First-principles data

Crystal & Case & Method & Remark & Result \\
\hline
scission of surface-bound CHCHO into surface-bound HCO and CH on Co(0001) & - & optB88-vdW//rev-vdW-DF2 & not checked against measurements & reaction energy with each species adsorbed separately 0.25 eV \\
the aqueous cleavage of the In-N bond of [In(OH)3-NH2]⁻ (a cluster model of InN in an alkali) by OH⁻ & 3 further explicit waters, etchant at 1 mol/L, hydrolysis & DLPNO-CCSD(T)/CBS//B3LYP-D4 plus ωB97M-V/SMD solvation & this method missed its lab check; continuum solvation is poor at so high a charge; the metal has fewer neighbors than in many solids, so may react far more easily than its film; the metal may hold too few waters; ωB97M-V's barriers on metals are below measured ones & ΔG‡ at 25 °C (maximum rise in G from the reactants or any prior minimum) 20.2 kJ mol⁻¹; log10 of the reaction rate per bond in 1/s from the Eyring equation at 25 °C with 1 M etchant 9.3 \\
a Si dangling bond (backed by three O) near the interface of SiO2 on Si(001) under 1.5% biaxial tension & 3.6 Å into the amorphous SiO2 from interface 2, Fermi level at the VBM of Si, against H2 molecules & r²SCAN & one site in one model; not checked against measurements & formation energy starting from the H-saturated site, charge state q = +1 2.23 eV; formation energy starting from the H-saturated site, charge state q = 0 1.89 eV \\
amorphous In-Ga-Zn oxide (In:Ga:Zn = 2:1:3) & Zn atom (bonded to 4 O; to 5 O without the defect; 2.19 Å from the defect) at an O vacancy (charge +2; the missing O was bonded to 1 In, 1 Ga and 2 Zn; nearest metals Zn at 2.1 Å, Zn at 2.2 Å, In at 2.4 Å, Ga at 2.5 Å and In at 3.0 Å) & r²SCAN & such values missed their lab check; a learned potential made the glass & C_Q (e²qQ/h) of ⁶⁷Zn -10.5 MHz; quadrupolar asymmetry 0.83 \\
all-amorphous HfO2-on-Al2O3 stack & O atom (bonded to 3 Al at 1.73 to 1.89 Å; 1.8 Å from the defect's centre; 3.1 Å into the amorphous Al2O3 from the interface) at an O vacancy (charge +2; 1.9 Å into the amorphous Al2O3 from the interface) in a stack & HSE06 ΔSCF & atoms' shifts narrowly missed their lab check; one small model of the interface; includes a wider rearrangement of the stack & O 1s chemical shift relative to the same atom in the absence of the defect 0.97 eV \\
thiophene adsorbed on amorphous SiO2 with 2.1 OSiMe3 and 2.1 OH per nm² & non-dissociative adsorption, θ = 0.69 nm⁻² & RPBE-D3//r²SCAN+rVV10 & not checked against measurements; one small patch, and a learned potential made the glass; the surface is metastable, as it has a lower form & energy of adsorption, negative when adsorption is favorable -0.49 eV \\
amorphous InGaZnO4 (a-InGaZnO4) & O atom (bonded to 2 In, 1 Ga and 1 Zn; 3.96 Å from the defect) at interstitial H (charge +1; as a hydroxyl; nearest metals Ga at 2.4 Å, In at 2.5 Å, In at 2.7 Å, In at 2.9 Å and In at 3.0 Å) & r²SCAN & not checked against measurements; a learned potential made the glass; without the cell's charged background, about 0.2 eV higher per unit of positive charge; with the core hole its sign may differ & initial-state O 1s core-level binding energy shift relative to the O average in the defect-free film 0.61 eV; initial-state O 1s core-level shift (CLS) from the same atom's binding energy in the pristine structure 0.18 eV \\
gas-phase dissociative ionization e⁻ + SiMe3(NMe2) → SiMe2(NMe2) + CH3⁺ + 2 e⁻ & - & r²SCAN-D4//ωB97X-D3(BJ) & not checked against measurements & thermodynamic threshold (T = 0 K) 13.67 eV \\